DFT results

| formula | case | functional | remark | thermochemical onset at 0 K [eV] |
|---|---|---|---|---|
| dissociation of gas-phase GaH3(OH2) on electron capture into neutral H and a loose fragment complex of overall formula GaH2(OH2)⁻ | - | ωB97M-V//ωB97X-D3(BJ) | not checked against measurements | 2.17 |
| the gas-phase ion-pair formation e⁻ + BaCl → Ba⁺ + Cl⁻ + e⁻ | - | CCSD(T)//ωB97X-D3(BJ) | not checked against measurements | 6.20 |
| gas-phase dissociative ionization e⁻ + RuEt → Ru + C2H5⁺ + 2 e⁻ | - | PBE0-D3(BJ)//ωB97X-D3(BJ) | not checked against measurements; a species has a lower, rearranged form; an atom's spin-orbit lowering may be too small | 10.22 |
| formation of the AsH3⁺/GaCl⁻ ion pair in electron collisions with free GaCl(AsH3) molecules | - | ωB97M-V//ωB97X-D3(BJ) | not checked against measurements | 9.65 |
| gas-phase ion-pair formation e⁻ + iBu → iPr⁺ + CH2⁻ + e⁻ | parent molecule: isobutyl radical | B2GP-PLYP-D3(BJ)//ωB97X-D3(BJ) | not checked against measurements | 10.80 |
| the gas-phase dissociative ionization e⁻ + Au(CNMe) → Au + CNMe⁺ + 2 e⁻ | CNMe: methyl isocyanide | r2SCAN-D4//ωB97X-D3(BJ) | not checked against measurements | 12.42 |
| gas-phase dissociative ionization e⁻ + SiMe2I2 → SiMe2I⁺ + I + 2 e⁻ | - | ωB97M-V//ωB97X-D3(BJ) | not checked against measurements | 9.81 |
| gas-phase dissociative ionization e⁻ + Zn(nBu) → Zn + nBu⁺ (rearranged) + 2 e⁻ | - | CCSD(T)//ωB97X-D3(BJ) | not checked against measurements | 7.71 |
| gas-phase dissociative ionization e⁻ + Hf(NMe2)2 → Hf(NMe2)⁺ + NMe2 + 2 e⁻ | - | PBE0-D3(BJ)//ωB97X-D3(BJ) | not checked against measurements | 9.71 |
| gas-phase dissociative ionization e⁻ + EtSH → C2H5⁺ + SH + 2 e⁻ | parent molecule: ethanethiol | CCSD(T)//ωB97X-D3(BJ) | not checked against measurements | 11.19 |
| dissociative electron attachment to gas-phase SnH(SiH3) yielding H⁻ and Sn(SiH3) | - | r2SCAN-D4//ωB97X-D3(BJ) | not checked against measurements | 1.81 |
| the gas-phase dissociative electron attachment e⁻ + CoI(CO)2 → Co(CO)2⁻ + I | - | ωB97M-V//ωB97X-D3(BJ) | not checked against measurements; a ground state's spin is unsure; spin-contaminated | 2.06 |